AlGaZnTe4 (space group I-4), at 600 kelvin by r2SCAN+rVV10 → median free path of the heat carriers 48 nm, v_median of heat-carrying phonons 1.9 km s⁻¹, median relaxation time of heat-carrying phonons 24 ps
Cu2Mg2Ba3P4 (space group P-3m1), at 300 kelvin by r2SCAN → median free path of the heat carriers 16 nm, v_median of heat-carrying phonons 2.4 km s⁻¹, median relaxation time of heat-carrying phonons 7.6 ps